Computed values

[r2SCAN+rVV10] CoPd6Zn (#123), neutral Zn vacancy, 32-atom supercell: electronic DOS in a window of about ±0.4 eV centered on the Fermi energy = 0.905 states/eV per atom, spin polarization near the Fermi level = -25.05 %, highest spin moment of any atom = 2.349 μB
[r2SCAN+SOC] Sr2AgGa3Ge4 (#115): electronic DOS in a window of about ±0.4 eV centered on the Fermi energy = 0.290 states/eV per atom
[HISS] Ta5Nb2C7 (R-3m), B substituting for C (site 2 of 4), 14.3% B: electronic DOS in a window of about ±0.4 eV centered on the Fermi energy = 0.253 states/eV per atom
[r2SCAN meta-GGA] TiTa2Si6 (C222): electronic DOS in a window of about ±0.4 eV centered on the Fermi energy = 0.253 states/eV per atom
[vdW-DF3-opt1] Sr2Pd4ZnP3 (#115): electronic DOS in a window of about ±0.4 eV centered on the Fermi energy = 0.473 states/eV per atom
[GFN1-xTB (tight binding)] NiAs-type TiSe: electronic DOS in a window of about ±0.4 eV centered on the Fermi energy = 3.800 states/eV per atom
[DFT-LDA] Cr3Ir (Pm-3n): electronic DOS in a window of about ±0.4 eV centered on the Fermi energy = 1.376 states/eV per atom
[DFT-LDA] Cu2ZnSnSe2Te2 (#42) (remark: doubtful: the average over energy may be far from the value at the Fermi level itself, and can even change the other way): electronic DOS in a window of about ±0.4 eV centered on the Fermi energy = 0.195 states/eV per atom